DFT results

When a surface Ir atom (bonded to 9 Ir, and to O of the adsorbate; level with the adsorbate-free surface's top heavy atom; one of 2 alike) beside intact adsorbed hexafluoroacetylacetone (enol) on pristine iridium (111) substrate (surface coverage 0.98 nm⁻²) is calculated with r2SCAN on r2SCAN+rVV10 geometries, the ground-state QTAIM charge of Ir is 0.07 e, the q_Bader(Ir) with the core hole (hole charge included) is -0.09 e and the peak-to-peak variation of the initial-state iridium 4f7/2 shift among like atoms is 0.22 eV.